Simulation summary

[DFT (r2SCAN)] monoclinic Hf1 O6 Si2 (C2/c, No. 15), hydrogen at an interstitial site: binding energy of one added H atom = -2.42 eV, volume that one added H atom takes up = 2.3 Å³, change of the cell's net moment with one H atom added = 1 μB
[hybrid DFT (HSE06)] tetragonal K1 Mg1 P1 (P4/nmm, No. 129): calculated band gap = 2.5 eV
[DFT (r2SCAN)] orthorhombic Ga1 Ti3 Zn2 (Cmmm, No. 65): shear modulus = 65 GPa, Young's modulus = 165 GPa
[r²SCAN+U] orthorhombic In3 O7 V1 (Cmcm, No. 63): magnetic moment = 0.0 μB/atom
[HSE06+D3] trigonal ordered CdTe0.8Se0.2 (P3m1, No. 156): formation energy = -0.5 eV/atom
[DFT (r2SCAN)] orthorhombic Bi1 La3 O6 (Pbca, No. 61), no spin: density = 6.59 g/cm³, cohesive energy = 6.17 eV/atom
[hybrid DFT (HSE06)] monoclinic Bi8 In3 Nb4 O28 Sc1 (P2/m, No. 10): volume = 14 Å³/atom
[DFT (r²SCAN)] orthorhombic Mg1 O5 V2 (Cmcm, No. 63), start: r²SCAN: band gap of the r2SCAN run from which G0W0 starts = 1.69 eV
[DFT (r2SCAN)] rhombohedral Ca3 Mo1 O6 (R-3, No. 148), neutral oxygen monovacancy, O-rich: formation energy = 5.2 eV
[r²SCAN+rVV10] orthorhombic In1 Rh1 Sb1 (Cmce, No. 64): formation energy = -0.4 eV/atom
[DFT (r2SCAN)] D019 Fe3Sn: formation energy = 0.1 eV/atom
[DFT (r2SCAN)] monoclinic Bi1 Br4 Li1 (P2/c, No. 13): shear modulus = 8 GPa, Young's modulus = 21 GPa
[DFT (r2SCAN)] triclinic Li8 Nb1 O6 (P-1, No. 2): elongation of the equilibrium shape = 1.18, flatness of the equilibrium shape = 1.6, share of the equilibrium shape on its main form of face = 42 %, mean surface energy of the equilibrium shape = 0.697 J/m²
[RPBE] Pt5TlSi (P4/mmm), (001) surface, slab: large: adsorption energy of O by RPBE = 1.621 eV
[DFT (r2SCAN)] (10-11)-oriented monoclinic Ni3 O8 Sb1 Zn2 surface (C2/m, No. 12): work function = 4.3 eV
[an optimally tuned hybrid with spin-orbit coupling] orthorhombic Bi3 Ga1 O6 (Cmc21, No. 36): calculated band gap = 3.2 eV